Calculated properties

Q: What does optB88-vdW//r²SCAN+rVV10 give for the reaction O-H* + MoOF4 → O-MoOF3* + HF at a full inhibitor layer of bis(dimethylamino)dimethylsilane (bound by SiMe2(NMe2)2 + H* → SiC4H12N* + C2H7N; 2.1 per nm²), less one molecule per cell, on amorphous SiO2 with 4.1 OH per nm² (1.45 nm² cell) (remark: not checked against measurements; one patch of a glass that a learned potential made; the reference layer relaxed to a lower form; the slab has a lower form)?
A: The transition-state energy relative to the separated reactants is -0.04 eV, the change in transition-state energy on inhibition, inhibited minus uninhibited, most favourable site on each surface is 0.49 eV, the reaction energy before product desorption, relative to the separated reactants is -0.29 eV and the energy of the separated products relative to the separated reactants is 0.14 eV.

Q: What does r²SCAN with HSE06 band edges + a hydrogenic model with r²SCAN's band mass give for interstitial lithium (Li(i)) in hexagonal MoSi2 (in the growth that favours it most, with chemical potentials relative to the elements of -0.2 eV for Li) (remark: an unsure finite-size correction; a lower state may be missing; not checked against measurements)?
A: The formation energy at the VBM for charge state 0 is 4.76 eV.

Task: estimate the RPBE result for CF adsorbate on the clean (0001) surface of cobalt (coverage 1.19 per nm², intact).
Answer: shortest C_ads–Co_surf bond distance 1.88 angstrom

Task: estimate the scalar-relativistic r²SCAN result for an isolated pair of neutral Na and Pt atoms (lowest electronic state found, spin-unrestricted).
Answer: spin-squared expectation value ⟨S²⟩ at 2 Å 0.76 and spin-squared expectation value ⟨S²⟩ at 2.2 Å 0.76

Q: What does optB88-vdW//rev-vdW-DF2 give for Al(Me-amd) adsorbed on Ru(10-11) (Me-amd: N,N'-dimethylacetamidinate) (remark: the same calculation in rev-vdW-DF2 missed its lab check)?
A: The E_form using solid Al and CH4, NH3 and H2 gases as references is 0.60 eV.

Task: estimate the rev-vdW-DF2 result for the reaction TiH(NH2)F* → Ti(NH2)F* + H* on N/Ti-terminated TiN(100).
Answer: breaking Ti-H bond distance at the TS 3.50 angstrom, transition-state imaginary-mode wavenumber with immobile slab atoms, sign dropped 253 cm-1, net charge on the adsorbate at the saddle point (Bader partitioning) -0.53 e and ΔZPE‡ (forward) -0.08 eV

Q: What does B2GP-PLYP-D3(BJ)//ωB97X-D3(BJ) give for the gas-phase dissociation WO(NH2) → WO + NH2 (remark: not checked against measurements; a ground state's spin is unsure)?
A: The bond strength (BDE, 0 K) is 3.87 eV.

Q: What does PBEsol give for CaNi2Ge2 (space group I4/mmm) (r2SCAN structure)?
A: The specific Sharvin conductance, (001) plane is 0.648 ×10¹⁵ S/m², the specific Sharvin conductance, (100) plane is 0.800 ×10¹⁵ S/m², the specific Sharvin conductance, (110) plane is 0.778 ×10¹⁵ S/m², the specific Sharvin conductance, (101) plane is 0.805 ×10¹⁵ S/m² and the specific Sharvin conductance, (111) plane is 0.791 ×10¹⁵ S/m².

Task: estimate the HSE06 result for Al in place of Hf in the a-HfO2 stack between W(110) electrodes, with an added 6.2 O/nm² (9.3 Å from the electrode's outer plane at interface 2, in the amorphous HfO2, at a site bonded to 7 O, 8.8×10¹³ per cm²) (remark: one site in one model; a hybrid's energy for a metal is a doubtful reference; not checked against measurements).
Answer: formation energy with EF pinned to the electrode's Fermi level, against fcc Al and hcp Hf 0.47 eV

Task: estimate the HISS result for sulfur at the nitrogen position (S(N)) in beta-Si3N4 (space group No. 176) (on the N site with 3 Si neighbours at a mean 1.74 Å, net spin 0 μB at charge -1 and 1 μB at charge -2, in a metastable form at charge -1) (remark: it has rearranged away from the named sites; one charge is never the lowest (negative U); such values missed their lab check).
Answer: photoluminescence linewidth at 0 K for recombination of a valence-band hole with the defect in charge state -2 0.51 eV

Task: estimate the r²SCAN+rVV10 with spin–orbit coupling result for an adatom of Ti on free-standing monolayer SnO (remark: the electrons may not be bound; the same atoms are lower as another defect; one charge is never the lowest in HSE06 (negative U); an unsure charge correction; such values missed their lab check).
Answer: (−/2−) defect level above the top of the valence band 3.86 eV, (−/2−) defect level below the bottom of the conduction band -0.45 eV and CTL (-1/-2) w.r.t. vacuum -2.00 eV

Task: estimate the rev-vdW-DF2 result for the cyclo-CH2CH2CH2CH2CH2 adsorption structure on Ni(111) (remark: this method missed its lab check).
Answer: ΔE_ads (negative for stable adsorption) -0.52 eV and formation energy relative to CH4(g) and H2(g) 2.94 eV

Q: What does r2SCAN give for CoSi (space group No. 198) (remark: not checked against measurements)?
A: The bulk ballistic conductance per unit area along [001] at 300 K is 0.0657 ×10¹⁵ S/m².

Q: What does HSE06 on r²SCAN+rVV10 geometries give for AlN in the NaCl (B1) structure containing 33.3% gallium on the metal sites (stress-free, one quasi-random Al32Ga16N48 cell) (remark: not checked against measurements)?
A: The valence-band maximum relative to that of the wurtzite phase, aligned at the anions is 0.64 eV and the conduction band minimum relative to that of the wurtzite phase, anion-aligned is 0.02 eV.

Q: What does PBEsol give for Pd_5 on fully CH3-terminated Si(111) (one CH3 on each top Si atom) (lowest form found, unreacted with the surface) (remark: the same calculation in r2SCAN+rVV10 missed its lab check; may include a change of the surface itself; rests on an intact structure that is metastable against reacting with the surface)?
A: The E/atom above the bulk metal is 1.87 eV and the Eb = (E_slab + n E_atom − E_cluster/slab)/n is 2.57 eV.

Task: estimate the CCSD(T)//ωB97X-D3(BJ) result for the gas-phase electron-impact dissociative ionization NH2OH + e⁻ → OH⁺ + NH2 + 2e⁻ (parent molecule: hydroxylamine).
Answer: thermochemical threshold at 0 K 15.54 eV

Q: What does CCSD(T)//ωB97X-D3(BJ) give for the gas-phase dissociative electron attachment e⁻ + BH2(iPr) → BH2⁻ + iPr (remark: not checked against measurements; a ground state's spin is unsure)?
A: The thermochemical threshold at 0 K is 3.92 eV.

Q: What does r2SCAN give for interstitial H in TiSi2 (space group Fddd) (another low site, H next to 2 Si and 2 Ti, 1.50 Å from the nearest ideal Si site)?
A: The H vibrational energy ħω (lowest of three modes, frozen host lattice) is 91 meV, the second-lowest of the three local vibrational mode energies of H (host atoms fixed) is 137 meV and the energy of the highest of the three local vibrational modes of H in a frozen host lattice is 195 meV.

Task: estimate the rev-vdW-DF2 result for CCHCHCHCCC adsorbed on Mo(110).
Answer: net atoms-in-molecules (AIM) charge of the adsorbate -2.67 e, adsorbate-induced work function change, one adsorbate per 1.12 nm² -0.32 eV and maximum harmonic vibrational wavenumber of the adsorbate 3051 cm-1

Q: What does HISS give for magnesium at the silicon position (Mg(Si)) in 4H-SiC (space group No. 186) (on the quasi-cubic site of Si, net spin 3 μB at charge +1 and 2 μB at charge 0) (remark: such values missed their lab check)?
A: The Eem for electron capture at q = +1 (vertical, if radiative) is 2.70 eV, the vertical photoionisation energy for electron release from charge state 0 is 3.56 eV, the vertical optical emission energy, defect to valence band, charge 0 before capture is 0.12 eV and the E_abs for hole photoemission to the valence band from q = +1 (vertical) is 0.98 eV.

Task: estimate the HSE06 result for a complex of a missing oxygen atom and aluminum at the titanium position (v(O)–Al(Ti)) in rutile TiO2 (charge +2, spin 1/2, about C1 symmetry, nucleus: O with 2 Ti at 1.86 to 2.12 Å and 1 Al at 1.89 Å, 2.58 Å from the atom with the most spin).
Answer: smallest-magnitude principal value of the ¹⁷O hyperfine tensor -2.98 MHz, intermediate-magnitude principal value of the ¹⁷O hyperfine tensor -3.09 MHz, largest-magnitude principal value of the ¹⁷O hyperfine tensor -19.1 MHz and A_iso^core(¹⁷O) 4.22 MHz

Task: estimate the transition-state theory on r²SCAN+rVV10 (no better than guessing on published processes) result for the initial uptake of MoCl5 after the inhibitor pentanenitrile (100 Pa; a full layer wherever it stays) on clean Mo(110) compared with amorphous SiO2 with an OH density of 4.1 nm⁻² (precursor at 10 Pa) (remark: this method missed its lab check on sticking probabilities; first steps on ideal surfaces, not a film's selectivity; one patch of a glass that a learned potential made; the limits are for a further step that takes 1 s or no time; the slab has a lower form; this approach missed its lab check on selectivity; uptake on Mo(110) may be too high; uptake on SiO2 may be too low).
Answer: minimum log10 ratio of the uptake rate on Mo(110) to that on SiO2 at 550 °C -0.7 and upper limit of log10 of the uptake rate on Mo(110) over that on SiO2 at 550 °C 2.2

Q: What does PBEsol on rescaled r²SCAN geometries give for the bound vacancy–chlorine pair in Pt (space group No. 225) (vacancies in equilibrium, under 1 bar of Cl2, if no compound forms) (remark: not checked against measurements; run without spin, though r2SCAN would give the crystal moments)?
A: The log10 of the chlorine solubility (atoms per host atom) at 100 °C is -38.6, the log10 of the chlorine solubility (atoms per host atom) at 400 °C is -22.9 and the log10 of the chlorine solubility (atoms per host atom) at 800 °C is -15.5.

Task: estimate the ωB97M-V//ωB97X-D3(BJ) result for gaseous InBr2I (name: dibromoiodoindium).
Answer: change in cation energy upon geometry optimization from the neutral structure -0.47 eV and energy of the relaxed anion relative to the anion at the neutral geometry -1.22 eV